DFT results

Within r²SCAN, a film, in (110) orientation, of CuK₂O₂ (about 11 Å thick (on the ordered crystal's own axes)) is found to have a largest local magnetic moment (spin contribution) of 0.437 Bohr magnetons.